DFT (r2SCAN) run on amorphous InGaZnO4 generated with a cooling rate of 270 K/ps, In atom (neighbours O at 2.06, 2.11, 2.20, 2.20, 2.44 and 2.45 Å; nearest metal Zn at 2.98 Å; 2.29 Å from the defect) at an O vacancy (charge +1; the missing O was bonded to 1 In, 1 Ga and 2 Zn; nearest metals Ga at 1.8 Å, Zn at 2.1 Å, In at 2.3 Å, Zn at 2.7 Å and Ga at 3.5 Å) (remark: a learned potential made the glass; it may ionize in a larger cell; this form is never the stable one in HSE06) finished: local s spin magnetization inside the PAW sphere = 0.005 electrons, on-site p spin magnetisation within the PAW radius = 0.005 electrons, n_d↑ − n_d↓ in the atom's PAW sphere = 0.001 electrons